First-principles data

According to GGA-PBEsol, InSnSb in P3m1, No. 156 (in the unit cell of AuSnSb) has a mean nearest-neighbour (NN) spacing of 2.893 angstrom and an average In-site bond length (6 nearest neighbors) of 2.902 angstrom.
According to r²SCAN, B3 MgSe ((111) plane strained biaxially by +2.25%, remaining dimensions unchanged) has a mean nearest-neighbour (NN) spacing of 2.598 angstrom, a shortest Mg–X distance (X in the first shell) of 2.598 angstrom and a d_max from Mg to its first coordination shell of 2.615 angstrom.